Calculated properties

Cl loss from adsorbed Si2Cl6 to give SiCl2SiCl3* and Cl* on the Ni/Si termination of NiSi(111) after preadsorption of 1.7 CH2CHCH2/nm², in-plane cell area 1.16 nm²
functional: RPBE//rev-vdW-DF2
E_a,app (from the gas-phase reactant): 1.58 eV
transition-state energy relative to that on the clean surface, both referenced to the gas phase: 0.31 eV

Ge(100)-(2×1) with the dangling bond of every dimer atom saturated by one H, reacted NF3 (split into F2N (on Ge) and F (on Ge)), coverage 0.78 × 10¹⁴ cm⁻²
functional: r2SCAN on r2SCAN+rVV10 geometries
remark: other products may be lower
ΔE_vac (adsorbate-covered minus adsorbate-free surface): 0.57 eV

uptake of one H2O molecule by [B(C2H3O2)(OH)2](aq) yielding [B(C2H3O2)(OH)3]⁻(aq) plus H⁺(aq), ligand, in any protonation state: acetate
functional: r2SCAN-D4/SMD//B3LYP-D4 with no outer waters and a literature proton hydration energy
remark: the same calculation in ωB97M-V/SMD missed its lab check; the method's mean absolute error on like measurements is 4.0 log units
pK_a at 25 °C: 5.6

2H-MoS2 (P63/mmc) with Ta on 3.12% of the Mo sites (5.8×10²⁰ cm⁻³), bulk layered crystal, periodic array of neutral dopants, at the undoped r2SCAN+rVV10 lattice
functional: r2SCAN+rVV10
remark: not checked against measurements
mean linear eigenstrain of the cell: -0.058 %
(c − c₀)/c₀ expected on cell optimisation: -0.686 %
lattice strain ε_⊥c for an unconstrained cell: 0.256 %
solute lattice expansion coefficient (linear strain per solute number density): -1.01 Å^3
calculated ΔE_g from dopant-induced strain only: -0.041 eV

Si(100)(2×1) with two Cl atoms per dimer (one on each Si), etch step Cl2(g) → Cl (on a further Si) + Cl (on a further Si and its neighbour Si), with the surface's Si-Si parted (the first reaction of Cl2 near the C-Si dimer bond of (*Si)2(*SiCl)CCl; C in place of the reacting Si atom), simulation cell of 1.18 nm²
functional: HSE06-D3(BJ)//r2SCAN+rVV10
remark: not checked against measurements
energy of adsorption before reaction (negative = favourable): -0.19 eV
energy of the product state with respect to the non-interacting reactants: -1.36 eV

titanium diboride (space group P6/mmm, no. 191), scandium diffusion by exchange with a vacancy, substituting for Ti, as a complex with a vacant Ti site
functional: r2SCAN
Bader charge on Sc at the saddle point: 1.55 e
Sc magnetic moment at the saddle point: 0 μ_B
relaxation volume ΔV_rel at the transition state: 8.2 Å^3
minimum Sc-B distance at the transition state: 2.39 Å
minimum Sc-Ti distance at the transition state: 3.00 Å

protolytic elimination of HCl from NbH3Cl2 + H2 to form NbH4Cl in the gas phase
functional: PBE0-D3(BJ)//ωB97X-D3(BJ)
remark: the same calculation in ωB97M-V missed its lab check on transition metals' reaction enthalpies
enthalpy of reaction at 298 K: 198.8 kJ mol⁻¹

titanium(IV) oxide (space group P42/mnm, no. 136), rutile-type structure, uniaxial tension along [001], other stresses relaxed
functional: r2SCAN
remark: past the first instability in r2SCAN
transverse strain ε_[100] under an applied tensile strain of 45%: -8.3 %

reaction CuI* + Al* → AlI* + Cu* on Al-terminated θ-CuAl2(001) precovered with 15.7 Al per nm², in-plane cell area 1.46 nm²
functional: rev-vdW-DF2
remark: this method missed its lab check on clean surfaces' barriers; the surface itself rearranges; it may split as it lands; the barrier may be too low, as DFT didn't follow the whole path; DFT didn't follow the whole path
E_TS − E_IS, with the reactants adsorbed separately as the initial state: 0.37 eV

β-trisilicon tetranitride, oxygen incorporated on the nitrogen sublattice paired with a nitrogen vacancy (O_N–V_N), at N sites with 3 Si neighbors (average 1.73 Å) and 3 Si neighbors (average 1.74 Å), spin moment 1 μB in the +1 charge state and 0 μB in the 0 charge state
functional: DD-r2SCAN
remark: one charge is never the lowest (negative U); such values missed their lab check
E_em^vert (e⁻ capture, initial q = +1): 3.49 eV
vertical optical ionization energy, electron to the conduction band, initial charge state 0: 5.71 eV
vertical emission energy for recombination of a valence band hole with the defect in charge state 0: 1.24 eV
vertical optical ionization energy, hole to the valence band, initial charge state +1: 3.47 eV

Si42C10O64 model of amorphous silicon oxycarbide containing 9 at.% carbon and no hydrogen, reaction Si-O + HBr → Si-Br + H-O of one molecule with one Si-O bond, transition state of the attack on Si with 3 O and 1 C neighbours, at one 1.65 Å bond chosen for a low-lying TS, the departing O joined to 2 Si at 92° to the bond
functional: r2SCAN+rVV10
remark: the glass is a bond-switching model; the highest of 2 saddles
net atomic charge on the attacked Si (Bader): 3.11 e
Bader charge q(O) of the leaving atom: -1.56 e
QTAIM charge of the molecule's Br atom: -0.62 e
Bader charge on the transferred H atom: 0.59 e

clean Ir(111) surface, surface Ir atom (bonded to 9 Ir, and to O of the adsorbate; 0.1 Å above the adsorbate-free surface's top heavy atom; one of 5 alike) beside the adsorbed product of the step RuO4 → RuO3* + O*, coverage 0.98 × 10¹⁴ cm⁻²
functional: PBEsol ΔSCF on r2SCAN+rVV10 geometries
remark: its lab check passed, but had no case like this; the product may have lower forms
Ir 4f7/2 binding energy (referenced to the Fermi level, calibrated to one measured line): 60.64 eV
Ir 4f7/2 relative binding energy (substrate line set to zero): -0.17 eV

a-In-Ga-O (cation ratio In:Ga = 3:1), In atom (bonded to 6 O; 3.73 Å from the defect) at an O vacancy holding two H (charge 0; as two H on metals; the missing O was bonded to 4 In; nearest metals In at 2.2 Å, In at 2.2 Å, In at 2.2 Å, In at 2.4 Å and In at 3.7 Å)
functional: HSE06 on r2SCAN geometries
remark: such values missed their lab check, which had only other elements; a learned potential made the glass
C_Q(¹¹⁵In): 114 MHz

Mg_i in amorphous Ti47N33O20, relaxed from the largest voids, site-averaged
functional: PBEsol on r2SCAN geometries
remark: not checked against measurements; a learned potential made the glass; the glass settled further at some sites
E_sol (ref. bulk Mg): -0.27 eV

HfO2 (amorphous, 6.7 surface F per nm²), In atom (bonded to 3 C, and to O of the surface) of intact adsorbed InMe3, coverage 0.84 × 10¹⁴ cm⁻²
functional: HSE06 ΔSCF on r2SCAN+rVV10 geometries
remark: not checked against measurements; one small patch, and a learned potential made the glass; the surface is metastable, as it has a lower form
ΔCEBE(In 3d5/2) relative to In bonded to 3 C in gas-phase InMe3: -0.49 eV

glassy In2O3, In atom (bonded to 6 O; 3.44 Å from the defect) at an O vacancy holding one H (charge +1; as H on metal; the missing O was bonded to 3 In; nearest metals In at 2.1 Å, In at 2.2 Å, In at 2.3 Å, In at 3.1 Å and In at 3.2 Å)
functional: r2SCAN
remark: such values missed their lab check, which had only other elements; a learned potential made the glass
C_Q(¹¹⁵In): -204 MHz
asymmetry η_Q of the quadrupole coupling tensor: 0.27

molybdenum monocarbide (space group P-6m2, no. 187), iridium diffusion by exchange with a vacancy, substituting for C, as a complex with a vacant C site
functional: RPBE on r2SCAN geometries
remark: not checked against measurements; may not be converged with the cell's size; the host rearranges differently round the pair and the lone vacancy
impurity–vacancy binding energy (positive if attractive): 1.14 eV

Mo3Al (space group Pm-3n, no. 223), B at a vacancy trap on the Mo sublattice, B in a 11Mo+1Al shell, one Al atom on an Mo site, vacancy-formation cost included, α-rhombohedral B and elemental Mo as reservoirs
functional: PBEsol on rescaled r2SCAN geometries
remark: not checked against measurements
heat of solution without zero-point correction: 2.49 eV

interstitial F in amorphous In-Zn oxide (In:Zn = 1:2), at a site where it rests at charge -1 as a fluoride ion, with F bonded to Zn at 1.90 Å, In at 2.44 Å, Fermi level at the conduction band minimum, against ½F2
functional: HSE06
remark: a learned potential made the glass; not checked against measurements; one site in one model; includes a lasting rearrangement of the glass
E_form, charge state -1: -2.88 eV

zinc-blende CdTe (space group F-43m), vacancy of Cd next to a vacancy of Cd, in its lowest form at each charge
functional: HSE06
remark: the pair may not be bound; not checked against measurements
ΔE_form at ε_vol = -1.5% (hydrostatic), q = -3, E_F at VBM: -200 meV
ΔE_form at ε_vol = +1.5% (hydrostatic), q = -3, E_F at VBM: 157 meV
E_f(ε) − E_f(0) for charge state q = -3 with E_F at the VBM, biaxial strain ε = -2% in the (001) plane, most favorable orientation: -395 meV
E_f(ε) − E_f(0) for charge state q = -3 with E_F at the VBM, biaxial strain ε = +2% in the (001) plane, most favorable orientation: -157 meV
ΔE_form (-1% strain, uniaxial stress ∥ [110], q = -3, E_F at VBM, most stable orientation): -183 meV
ΔE_form (+1% strain, uniaxial stress ∥ [110], q = -3, E_F at VBM, most stable orientation): -43 meV

a free-standing (101) film of 6 cation layers cut from tetragonal (P42/nmc) ZrO2, indexed on a 3.6 × 3.6 × 5.2 Å cell, bare, doped with 1 Ca for Zr and 1 O vacancy per 45 Å² cell, dopants in the second cation layer
functional: LDA on r2SCAN+rVV10 geometries
remark: the same calculation in r2SCAN+rVV10 missed its lab check; the doped film is only metastable with the dopants in the middle; includes a rearrangement of a face with the dopants in the middle
Ca dopant segregation energy referenced to the mid-film position, negative for favorable segregation: -0.838 eV per Ca

Ti_Zr substitutional defect in amorphous Cu50Zr50, averaged over the different sites
functional: PBEsol on r2SCAN geometries
remark: the same calculation in r2SCAN missed its lab check; a learned potential made the glass; the electronic state varies in some hops; only 1 site gave a value; sites were chosen for an easy hop of the host's atom
difference in vacancy-mediated diffusion activation energy from Zr self-diffusion, taken as barrier difference less vacancy binding energy: 0.46 eV

a-In-Ga-O (cation ratio In:Ga = 1:1), O atom (bonded to 2 In and 1 Ga; 2.78 Å from the defect) at an O vacancy (charge 0; the missing O was bonded to 3 In and 1 Ga; nearest metals Ga at 1.6 Å, In at 2.1 Å, In at 2.3 Å, In at 2.6 Å and In at 3.2 Å)
functional: HSE06 on r2SCAN geometries
remark: such values missed their lab check; a learned potential made the glass
¹⁷O quadrupolar coupling constant C_Q: 5.72 MHz

alpha-aluminum(III) oxide (space group R-3c, no. 167), scandium incorporated on the aluminum sublattice (Sc_Al), charge -1, spin 1/2, about C1 symmetry, nucleus: Al with 6 O at 1.84 to 2.00 Å, 2.84 Å from the atom with the most spin, mean of 2 alike
functional: r2SCAN on HSE06 geometries
remark: the isotropic part lacks core polarization
isotropic component of the aluminum-27 hyperfine interaction: 15.8 MHz
axial part b of the aluminum-27 hyperfine interaction (A∥ = A_iso + 2b): 0.51 MHz

the product complex of the gas-phase ligand exchange TiCpCl3 + AlH3 → TiHCl3 + AlH2Cp, singlet
functional: ωB97X-D3(BJ)
r_Al–C (bond formed during the reaction): 2.22 Å
Al–C Mayer BO (bond made in the reaction): 2.02

Si–N bond cleavage in the silicon oxynitride cluster model Si(OSiH3)(NH2)2-NHSiH3 by H2PO4⁻ in aqueous solution, 3 additional explicit water molecules, 1 M etchant, associative mechanism
functional: B3LYP-D4/C-PCM
remark: this method missed its lab check; ωB97M-V's Si-N barriers are far below those from measured etch rates
ΔG at 25 °C from the lower to the upper of the two points defining the ωB97M-V barrier: 27.7 kJ mol⁻¹

(100) surface of Si0.5Ge0.5 in the 2×1 reconstruction with one H at each end of every dimer, etch step (*Ge)2(*SiH)Ge• + CH3F(g) → (*Ge)2(*SiH)GeF + CH3(g) (the dangling bond taking F from CH3F), simulation cell of 1.22 nm²
functional: r2SCAN+rVV10
remark: one random arrangement of the alloy
ZPE correction to the activation energy from the adsorbed state: -0.11 eV
ZPE correction to E_TS (referenced to the separated reactants): -0.09 eV
ZPE correction to the reactant adsorption energy: 0.02 eV
zero-point energy correction to the reaction energy from separated reactants to separated products: -0.20 eV

a-In-Ga-O (cation ratio In:Ga = 2:1), O atom (bonded to 3 In; 3.64 Å from the defect) at an O vacancy holding one H (charge +1; as H on metal; the missing O was bonded to 2 In and 1 Ga; nearest metals In at 1.9 Å, Ga at 2.0 Å, In at 2.5 Å, In at 3.4 Å and In at 3.4 Å)
functional: HSE06 on r2SCAN geometries
remark: such values missed their lab check; a learned potential made the glass
¹⁷O quadrupolar coupling constant C_Q: 5.74 MHz

gaseous Pt(CO)2(PH3), name: dicarbonyl(phosphine)platinum
functional: G0W0@ωB97X-D3(BJ)//ωB97X-D3(BJ)
remark: not checked against measurements
binding energy of occupied level 7 counted down from the HOMO, degenerate levels counted once: 14.6 eV
binding energy of occupied level 8 counted down from the HOMO, degenerate levels counted once: 15.5 eV
binding energy of occupied level 9 counted down from the HOMO, degenerate levels counted once: 15.7 eV
binding energy of occupied level 10 counted down from the HOMO, degenerate levels counted once: 16.5 eV
binding energy of occupied level 11 counted down from the HOMO, degenerate levels counted once: 18.7 eV
binding energy of occupied level 12 counted down from the HOMO, degenerate levels counted once: 19.0 eV

zinc-blende GaP (space group F-43m), Mg on Ga's site next to interstitial H, charge -1, spin 1/2, about Cs symmetry, nucleus: Ga with 4 P at 2.34 to 2.37 Å and 1 H at 2.61 Å, 3.88 Å from the atom with the most spin, mean of 2 alike
functional: r2SCAN on HSE06 geometries
remark: this charge is never the stable one; the isotropic part lacks core polarization; in a test radical the isotropic part was over 25% off the all-electron value
isotropic hyperfine parameter a(⁶⁹Ga): 145 MHz
dipolar hyperfine coupling T(⁶⁹Ga) (A∥ = A_iso + 2T): 1.75 MHz

free-standing Hf0.5Zr0.5O2 slab (parent phase: monoclinic P21/c, orientation: (111), cation layers: 5), cations ordered in alternating Hf and Zr planes, 3 NH3 per surface, in-plane cell area 49 Å²
functional: r2SCAN+rVV10
remark: not checked against measurements
eff. coordination no., cation layer 1 from the surface, avg. of both faces: 6.3
eff. coordination no., cation layer 2 from the surface, avg. of both faces: 6.7
eff. coordination no., cation layer 3 from the surface, avg. of both faces: 6.7

interstitial O near the interface of amorphous ZrO2 on amorphous Al2O3, 0.2 Å into the amorphous Al2O3 from interface 2, bonded to 1 Al + 1 O + 2 Zr at charge 0, bonded to 2 Al + 1 Zr at charge -2, Fermi level at the VBM of amorphous ZrO2, against O2 molecules
functional: HSE06
remark: one site in one model; not checked against measurements
E_form(q = 0): 0.74 eV
E_form(q = -1): 3.16 eV